Computed values

crystal & functional & remark & activation barrier with respect to the separately adsorbed reactants [eV] \\
\hline
reaction Ru(Cp)* + O* → Ru(cyclo[CCHCHCHCH])* + OH* on Ru(10-11) & RPBE//rev-vdW-DF2 & - & 1.94 \\
conversion of adsorbed CH2CHCH2 and adsorbed oxygen into adsorbed CH2CCH2 and adsorbed OH on Mo(321) & r2SCAN+rVV10//rev-vdW-DF2 & the same calculation in rev-vdW-DF2 missed its lab check & 1.71 \\